Simulation summary

[WC] Pt2Pd9Cu [P4/mmm], Cd substituting for Pd (site 4 of 4), 11.1% Cd: electronic DOS in a window of about ±0.4 eV centered on the Fermi energy = 1.277 states/eV per atom
[GGA-PBEsol] Ac₂SH₄ [#166], neutral Ac-site vacancy, 49-atom cell: largest single-site spin moment (m_max) = 0.045 μ_B
[GGA-PBEsol] LaCoAs₂ [#129], neutral La-site vacancy, 32-atom cell: electronic DOS in a window of about ±0.4 eV centered on the Fermi energy = 0.697 states/eV per atom, spin polarisation in the vicinity of the Fermi level = 9.61 %, total spin magnetic moment of the cell = 2.459 μ_B, largest single-site spin moment (m_max) = 0.335 μ_B
[GGA-PBEsol] Ti₃Zn₃N [#227], Cd incorporated on the Zn sublattice (12-fold site), 1 in 12: electronic DOS in a window of about ±0.4 eV centered on the Fermi energy = 0.716 states/eV per atom
[r²SCAN] Ba2InGaO5 [Ima2] (remark: doubtful: it includes the strain energy of another functional's geometry): E_form = -2.5 eV/atom
[GGA-PBEsol] Ca2Pd3NiAs4 [P-4m2]: electronic DOS in a window of about ±0.4 eV centered on the Fermi energy = 0.513 states/eV per atom
[r²SCAN] HfTi2SiO8 [P2], neutral Ti vacancy (site 2 of 2), 24-atom cell: avg. 1NN radial relaxation around the defect (+ outward, − inward) = 0.146 Å, largest host-atom relaxation distance = 0.467 Å
[PBEsol+DMFT] Hf₂Ni₂GaSb [#122]: largest paramagnetic-state d-shell local moment at long times = 0.000 μ_B, instantaneous d-shell moment (maximum over sites) = 1.006 μ_B
[MACE-MPA-0 (machine-learned potential)] NiBiTe [#31]: GH = 31.12 GPa, isotropic Young's modulus in the Voigt–Reuss–Hill (VRH) scheme = 81.31 GPa, polycrystalline Poisson's ratio ν (Hill average) = 0.307, isotropic aggregate VP = 3.479 km s⁻¹, transverse elastic wave velocity in the polycrystal = 1.837 km s⁻¹, Debye temperature (elastic) = 212.8 K
[TPSS] Pb3SnSe3Te [P4mm], (110) surface, 15.7 Å film: electron affinity χ = 3.8 eV
[TM] V2S3 [R-3c], (10-11) surface, 9.3 Å film: electron work function = 5.2 eV
[GGA-PBEsol] PdCu4 [C2/m], neutral Pd vacancy, 30-atom cell: electronic DOS in a window of about ±0.4 eV centered on the Fermi energy = 0.325 states/eV per atom
[GGA-PBEsol] SrMg₂In₉ [#123], neutral interstitial C atom, 24-atom cell: electronic DOS in a window of about ±0.4 eV centered on the Fermi energy = 0.421 states/eV per atom
[BEEF-vdW] ordered InGaTe₁.₅S₁.₅ [#8]: average volume per atom = 30 Å^3/atom
[r²SCAN+D3(BJ)-ATM] ordered Hf₀.₈Zr₀.₂S₀.₂Te₁.₈ [#8], nanosheet, 2 layers: electron work function = 4.9 eV
[HSE] Zr5In [P-62m], Mo substituting for Zr (next to 2 In and 10 Zr), 1 in 30: substitution energy = 1.0 eV
[r²SCAN] MgSc₄PdCu₂ [#166], Ni incorporated on the Pd sublattice, 1 in 4: electronic DOS in a window of about ±0.4 eV centered on the Fermi energy = 0.753 states/eV per atom
[r²SCAN] Sr₂Pt₂Al₃ [#12], (001) surface plane, 19.4 Å film: ⟨dNN⟩ = 2.699 Å, film thickness measured between the outermost atomic centers = 17.91 Å, min. internuclear distance = 2.478 Å
[PBEsol+DMFT] ScRu2Ge2 [I4/mmm]: largest paramagnetic-state d-shell local moment at long times = 0.055 μ_B, instantaneous d-shell moment (maximum over sites) = 1.444 μ_B
[r²SCAN] Ba2WO5 [Pnma], Rb substituting for Ba (site 1 of 2), 1 in 8: cell parameter a = 7.393 Å, cell parameter along the b axis = 5.764 Å, cell length c = 11.63 Å, avg. dopant–NN distance (10 neighbors) = 2.920 Å, ΔV_atom/V_atom = 0.978 %
[r²SCAN+SOC] MnMo₅Ru₂C₄N₄ [#164], far pair: electronic DOS in a window of about ±0.4 eV centered on the Fermi energy = 0.559 states/eV per atom
[SevenNet-0 (machine-learned potential)] SrTeH₆ [#12]: GH = 11.21 GPa, isotropic Young's modulus in the Voigt–Reuss–Hill (VRH) scheme = 29.64 GPa, highest Γ-point phonon frequency of the simulation cell = 1704 cm^-1, polycrystalline Poisson's ratio ν (Hill average) = 0.322, isotropic aggregate VP = 4.532 km s⁻¹, transverse elastic wave velocity in the polycrystal = 2.322 km s⁻¹
[r²SCAN] BaMgIn₃ [#119]: electronic DOS in a window of about ±0.4 eV centered on the Fermi energy = 0.302 states/eV per atom, GH = 28.17 GPa, isotropic Young's modulus in the Voigt–Reuss–Hill (VRH) scheme = 68.39 GPa, polycrystalline Poisson's ratio ν (Hill average) = 0.214, isotropic aggregate VP = 3.686 km s⁻¹, transverse elastic wave velocity in the polycrystal = 2.224 km s⁻¹
[GGA-PBEsol] Ni₃Ge₄ [#12], (001) surface plane, 9.3 Å film: electron work function = 4.5 eV